DFT results

Calculations on RuO$_{4}$ on α-cristobalite SiO$_{2}$(101) with 2.4 trimethylsiloxy and 2.4 OH groups per nm² (molecular adsorbate, areal density 0.61 nm⁻²) with RPA@PBEsol//r2SCAN+rVV10 (remark: not checked against measurements; one of several forms of this termination; at best metastable, as a reacted form is lower in r2SCAN+rVV10) yield an adsorption energy (negative if bound) of -0.37 eV.
With optB88-vdW//rev-vdW-DF2, we obtain for OH* + * → H* + O* on Mo(111), with * a surface site (remark: the same calculation in rev-vdW-DF2 missed its lab check) an E$_{TS}$ − E$_{IS}$, with the adsorbed reactant as initial state of 0.94 eV.
Calculations on gaseous SiH(OH)2⁺ (singlet, cation of: hydridodihydroxosilicon) with ωB97X-D3(BJ) yield a Hirshfeld charge of the silicon atom of 0.89 e, a Hirshfeld charge on the terminal H atom bonded to the central Si of 0.05 e and a Hirshfeld charge on each OH ligand of 0.03 e.
Calculations on Al in place of one Ni atom in the top plane of the ferromagnetic Ni(111) surface with RPBE on rescaled rev-vdW-DF2 geometries (remark: the same calculation in rev-vdW-DF2 missed its lab check on pure metals) yield an Al-for-Ni substitutional energy E$_{subst}$ (reference states: pure solid Al, pure ferromagnetic solid Ni) of -1.57 eV and an E$_{seg}$ (vs. equivalent site 4.0 Å deep, negative when this site is preferred) of -0.11 eV.
With LAK on r2SCAN geometries, we obtain for a Zn atom (bonded to 3 O; to 4 O without the defect; 1.76 Å from the defect) at an O vacancy (charge 0; the missing O was bonded to 1 In, 2 Ga and 1 Zn; nearest metals Ga at 1.7 Å, Ga at 1.7 Å, Zn at 1.8 Å, In at 2.7 Å and Ga at 3.2 Å) in amorphous In-Ga-Zn oxide (In:Ga:Zn = 1:3:6) (remark: such values missed their lab check; a learned potential made the glass) a ⁶⁷Zn NMR quadrupolar coupling parameter C_Q of 22.9 MHz.
Calculations on Al at an interstitial site (Al$_{i}$) in alpha-diarsenic triselenide with r2SCAN+rVV10 with HSE06 band edges (remark: a lower state may be missing; a further charge may be stable) yield a maximum stable charge state, q$_{max}$ of 3 e and a lowest stable charge state of 1 e.
Calculations on the aqueous conversion of [Cu(NO3)(H2O)5]⁺ (octahedral, doublet, ligand bound by 1 O) to [Cu(NO3)(H2O)3]⁺ (square pyramidal, doublet, ligand bound by 2 O) (balanced by liquid water; ligand, in any protonation state: nitrate) with PBE0-D3(BJ)/SMD//B3LYP-D4 with no outer waters (remark: not checked against measurements) yield a standard Gibbs free energy change at 25 °C of 6.6 kJ/mol.
Calculations on aqueous acid attack by H$_{3}$O⁺ on cluster-modeled low-k organosilicate (Si(OH)$_{3}$-CH$_{3}$) with hydrolytic Si-C bond rupture (with 3 extra water molecules treated explicitly, 1 mol L⁻¹ etchant, via a dissociative pathway) with r2SCAN-D4/SMD//B3LYP-D4 (remark: this method missed its lab check; probably too high, as the hydronium must stay beside the bond) yield a free energy of the pre-reaction complex with respect to the isolated reactants at 25 °C of 19.4 kJ/mol, a Gibbs energy of the first transition state relative to the separated reactants (Si-C breaks and H transfer, 25 °C) of 159.2 kJ/mol, a G(intermediate) − G(separated reactants) at 25 °C (bond cleaved, no new bond in its place) of 120.7 kJ/mol and a ΔG$_{PC}$ relative to isolated reactants (T = 25 °C) of -52.4 kJ/mol.